Simulation summary

r²SCAN with a full core hole predicts that an O atom (neighbours Ga at 1.88 Å (which has 4 O), Ga at 2.03 Å (5 O), In at 2.22 Å (5 O), In at 2.27 Å (5 O)) in amorphous InGaZnO4 of low density (4.75 g/cm³) (defect-free, quenched sample 3, 1 eV broadening, energy scale calibrated to ZnO's measured peak) (remark: such values missed their lab check; a learned potential made the glass) has a peak energy of the O K-edge absorption (5th of 5 peaks) of 544.1 eV. r²SCAN with half a core hole gives an O atom (neighbours Zn at 1.92 Å (which has 4 O), Zn at 1.98 Å (4 O), In at 2.03 Å (5 O)) in amorphous In-Ga-Zn oxide (In:Ga:Zn = 1:3:6) (defect-free, quenched sample 4, rearranged to a lower form, 1 eV broadening, energy scale calibrated to ZnO's measured peak) (remark: such values missed their lab check; a learned potential made the glass) a peak energy of the O K-edge absorption (5th of 5 peaks) of 545.5 eV. r²SCAN with half a core hole gives an O atom (neighbours Zn at 1.97 Å (which has 4 O), Zn at 1.99 Å (4 O), Zn at 1.99 Å (4 O), In at 2.16 Å (5 O)) in a-In-Zn-O (cation ratio In:Zn = 1:3) (pristine, quenched model 1, 1 eV broadening, energies calibrated against the measured ZnO peak) (remark: such values missed their lab check; a learned potential made the glass) a peak energy of the O K-edge absorption (5th of 5 peaks) of 546.2 eV. LAK with a full core hole on r²SCAN geometries predicts that an O atom (neighbours Ga at 1.83 Å (which has 4 O), Ga at 1.87 Å (5 O), Ga at 2.19 Å (5 O)) in a-Ga$_2$O$_3$ (pristine, quenched model 3, 1 eV broadening, energies calibrated against the measured ZnO peak) (remark: such values missed their lab check; a learned potential made the glass) has a peak energy of the O K-edge absorption (5th of 5 peaks) of 547.2 eV. r²SCAN with a full core hole gives an O atom (neighbours Ga at 1.90 Å (which has 5 O), Ga at 2.01 Å (5 O), Ga at 2.07 Å (5 O), In at 2.26 Å (6 O)) in amorphous In-Ga oxide (In:Ga = 1:1) (defect-free, quenched sample 1, 1 eV broadening, energy scale calibrated to ZnO's measured peak) (remark: such values missed their lab check; a learned potential made the glass) a peak energy of the O K-edge absorption (5th of 5 peaks) of 544.3 eV. r²SCAN with a full core hole predicts that an O atom (neighbours Zn at 2.01 Å (which has 4 O), Zn at 2.03 Å (4 O), In at 2.14 Å (5 O), In at 2.31 Å (4 O); 2.43 Å from the defect) at an O vacancy (charge 0; the missing O was bonded to 3 In and 1 Ga; nearest metals Ga at 1.6 Å, In at 1.9 Å, In at 2.4 Å, In at 2.4 Å and Ga at 3.5 Å) in a-InGaZnO (In:Ga:Zn = 2:1:2) (convolved with a 1 eV broadening function, energies calibrated on the observed peak of ZnO) (remark: such values missed their lab check; a learned potential made the glass) has a peak energy of the O K-edge absorption (5th of 5 peaks) of 547.1 eV. LAK with a full core hole on r²SCAN geometries predicts that an O atom (neighbours Ga at 1.86 Å (which has 4 O), Zn at 1.91 Å (4 O), In at 2.13 Å (3 O); 3.41 Å from the defect) at an O vacancy (charge 0; the missing O was bonded to 1 In, 1 Ga and 2 Zn; nearest metals In at 1.5 Å, Zn at 2.2 Å, Zn at 2.3 Å, Ga at 2.7 Å and Zn at 3.5 Å) in a-InGaZnO (In:Ga:Zn = 1:1:2) (convolved with a 1 eV broadening function, energies calibrated on the observed peak of ZnO) (remark: such values missed their lab check; a learned potential made the glass) has a peak energy of the O K-edge absorption (5th of 5 peaks) of 545.9 eV. r²SCAN with half a core hole predicts that an O atom (neighbours In at 1.99 Å (which has 5 O), In at 2.06 Å (6 O), In at 2.11 Å (6 O)) in amorphous In2O3 (defect-free, quenched sample 3, 1 eV broadening, energy scale calibrated to ZnO's measured peak) (remark: such values missed their lab check; a learned potential made the glass) has a peak energy of the O K-edge absorption (5th of 5 peaks) of 545.3 eV.